Computed values

With r2SCAN meta-GGA, we obtain for a neutral tellurium-site vacancy (V_Te) (site 1 of 2) in triclinic Ge1 La6 P2 Te3 in P1̄ (36-atom cell, μ_i = μ_i(pure element)) a defect formation enthalpy ΔH_f of 4.41 eV.

With r2SCAN meta-GGA, we obtain for a neutral Y-on-Fe antisite in YFeIn5 in P4/mmm (28-atom cell, from the pure elements) a defect formation enthalpy ΔH_f of 0.49 eV.